OsRb₂Br₄F₂ (space group C2/m) by r2SCAN+rVV10 → sizes of spin moments (with spin-orbit coupling, Os) 0.91 μB
PbCs₄O₄ (space group P2₁/c) by r2SCAN+rVV10 → hole mass (at 6° from [10−1]) 17 m_e, hole mass (along b) 18 m_e, hole mass (at 7° from [101]) 21 m_e
HgCuCs₂Br₆ (space group I4/mmm) by r2SCAN+U+rVV10 → quadrupole coupling size (Cu) 37.0 MHz, highest NQR line (Cu) 18.5 MHz
Mg2HfS4 (space group P4122) by r2SCAN shifted to the HSE06 gap → refractive index at long wavelengths 2.35, electronic permittivity 5.53, refractive index at 589 nm 2.49, birefringence at long wavelengths 0.004, birefringence at 589 nm 0.002, onset of direct absorption at 1 per μm 3.20 eV
In₂ZnY₆ (space group P6̄2m) by r2SCAN → electrons per atom (filled shells, In 5p) 2.6, band centre from the Fermi level (filled shells, In 5p) -1.51 eV
NiZnTe (space group R3m) by r2SCAN+rVV10 → unscreened plasma energy of free electrons 3.79 eV, least unscreened plasma energy over polarisations 1.43 eV, lowest plasmon 1.33 eV, width of clear window above plasmon 0.00 eV, sunlight absorbed by an opaque piece 53 %, daylight through a 10 nm film 41 %
C10H13ClN4O3 (space group P-1) by r2SCAN+rVV10 → mean electron effective mass 5.10 electron masses
C₂₂H₁₆N₂O₁₄ (space group P1̄) by r2SCAN+rVV10 → gap slope with pressure 2.1 meV/GPa, calculated gap slope with log volume -0.03 eV, calculated least direct gap slope with log volume -0.14 eV, hydrostatic bulk modulus 16.8 GPa
Ga₉KFr₂ (space group I4̄m2) by r2SCAN → field gradient Vzz (Fr) -16.8 ×10²¹ V/m², field gradient's asymmetry (Fr) 0.24, field gradient Vzz (K) -1.48 ×10²¹ V/m², field gradient's asymmetry (K) 0.00, quadrupole coupling size (K) 2.15 MHz, highest NQR line (K) 1.08 MHz
Pb₃RuLa₅ (space group P6₃/mcm) by r2SCAN → absorption of a small sphere in water (400 to 700 nm) 15 μm²/μm³, absorption of a small sphere in water (700 to 1350 nm) 5.7 μm²/μm³
PdBa₂Ge₆ (space group P3̄m1) by r2SCAN → wavelength (dip in reflectance) 490 nm, reflectance (dip in reflectance) 45 %
Pd₃Ni₂Co (space group Pmmn) by r2SCAN → nearest neighbours (Ni–Pd) 2.57 Å, nearest neighbours (Co–Pd) 2.58 Å
Ra₂MgB₂O₆ (space group R3̄m) by r2SCAN → mean Bader charge (Ra) 1.63 e, mean Bader charge (Mg) 1.78 e, mean Bader charge (B) 2.38 e, mean Bader charge (O) -1.64 e
K2HfTeO6 (space group Fm-3m) by r2SCAN → highest NQR line (O) 2.25 MHz
TiNbSn (space group P63/mmc) by r2SCAN → electrons per atom (filled shells, Ti 3d) 2.9, band centre from the Fermi level (filled shells, Ti 3d) -1.82 eV, electrons per atom (filled shells, Nb 4d) 4.4, band centre from the Fermi level (filled shells, Nb 4d) -1.97 eV, electrons per atom (filled shells, Sn 5s) 1.3, band centre from the Fermi level (filled shells, Sn 5s) -8.54 eV
ordered YNi₂Sn₀.₅Ge₁.₅ (space group P4̄m2) by r2SCAN → electrons per atom (filled shells, Y 4d) 2.1, band centre from the Fermi level (filled shells, Y 4d) -2.72 eV, electrons per atom (filled shells, Ni 3d) 8.9, band centre from the Fermi level (filled shells, Ni 3d) -2.07 eV, electrons per atom (filled shells, Sn 5s) 1.3, band centre from the Fermi level (filled shells, Sn 5s) -8.33 eV
Zr4BiSb (space group I4mm) by r2SCAN → bulk modulus 108 GPa
GaPd₉La₂ (space group Cmmm) by r2SCAN → absorption of a small sphere in water (400 to 700 nm) 16 μm²/μm³, absorption of a small sphere in water (700 to 1350 nm) 4.3 μm²/μm³
Ga₄Ir₂ZrSc (space group Amm2) by r2SCAN → interband ε2 (3 eV) 14, interband ε2 (5 eV) 10
Cr₃RbS₅ (space group C2/m) by r2SCAN → gap slope with pressure -19.7 meV/GPa, calculated gap slope with log volume 1.11 eV, calculated least direct gap slope with log volume 1.09 eV, log moment slope with log volume 0.31, hydrostatic bulk modulus 56.4 GPa
SrEuI4 (space group P2/m) by r2SCAN+rVV10 → other spins edge below the valence band top 2.54 eV, other spins edge above the conduction band bottom 0.32 eV
AgIn6Sn (space group P-1) by r2SCAN → permittivity at 633 nm (ε1) -27, permittivity at 633 nm (ε2) 17
PuPb₂CsBr₈ (space group P2/m) by r2SCAN+rVV10 → calculated least direct gap 0.88 eV, calculated band gap with spin-orbit coupling 0.77 eV
Ga₂Ag₂Sr (space group I4/mmm) by r2SCAN → interband ε2 (3 eV) 2.9, interband ε2 (5 eV) 4.0